First-principles data

aqueous [MoO3(H3SiO4)2(H2O)]²⁻, distorted octahedral, singlet, ligand bound by 2 O, protonated at O ×6; ligand, in any protonation state: silicate by ωB97M-V/SMD//B3LYP-D4 with no outer waters -> lowest Wiberg bond order from Mo to the ligand's O 0.27, highest Wiberg bond order from Mo to the ligand's O 0.41, WBI_min(Mo–O_oxo) 1.38, WBI_max(Mo=O) 1.52, molybdenum–water Wiberg bond order (WBO) 0.15